First-principles data

monoclinic GeSi5 in No. 12, +3.6% biaxial strain in the (100) plane
functional: PBEsol
first-shell Ge bond distance (max.): 2.447 angstrom
lattice strain Δd/d_0 of the (100) planes: -2.509 %

SnGeTe2 in Pm, +3% biaxial strain in the (001) plane
functional: PBE
first-shell Ge bond distance (max.): 2.898 angstrom
lattice strain Δd/d_0 of the (001) planes: -0.322 %

TiTaSiGe in Pmmm, -2% uniaxial strain along [100]
functional: PBE
first-shell Ge bond distance (max.): 3.051 angstrom
⟨ε_⊥⟩: 0.760 %

monoclinic Ge3Si2C7 in No. 8, -1.2% biaxial strain in the (100) plane
functional: PBE
first-shell Ge bond distance (max.): 2.647 angstrom
lattice strain Δd/d_0 of the (100) planes: 0.078 %

SnSi5Ge6 in Pmm2, -1% uniaxial strain along [100]
functional: PBEsol
first-shell Ge bond distance (max.): 2.609 angstrom
⟨ε_⊥⟩: 0.204 %

orthorhombic Ge5Si in No. 44, +0.5% biaxial strain in the (001) plane
functional: PBEsol
first-shell Ge bond distance (max.): 2.467 angstrom
lattice strain Δd/d_0 of the (001) planes: -0.386 %

monoclinic ordered CoGe0.5Si0.5 in No. 4, +1.5% uniaxial strain along [100]
functional: r2SCAN
first-shell Ge bond distance (max.): 2.831 angstrom
⟨ε_⊥⟩: -0.442 %

orthorhombic GeAs2S2Te2 in No. 44, at 2 GPa
functional: r2SCAN
first-shell Ge bond distance (max.): 2.227 angstrom
volumetric strain: -4.553 %

monoclinic Y2GeSiO7 in No. 8, +1.5% biaxial strain in the (010) plane
functional: PBE
first-shell Ge bond distance (max.): 1.779 angstrom
lattice strain Δd/d_0 of the (010) planes: -1.593 %

orthorhombic Sn2HfGeO8 in No. 35, +1.5% uniaxial strain along [100]
functional: LDA
first-shell Ge bond distance (max.): 1.929 angstrom
⟨ε_⊥⟩: -0.266 %

SiGe in Cm, +1.2% biaxial strain in the (001) plane
functional: PBEsol
first-shell Ge bond distance (max.): 2.474 angstrom
lattice strain Δd/d_0 of the (001) planes: -0.752 %

orthorhombic VGeSi in No. 43, -0.75% uniaxial strain along [100]
functional: r2SCAN
first-shell Ge bond distance (max.): 2.804 angstrom
⟨ε_⊥⟩: 0.137 %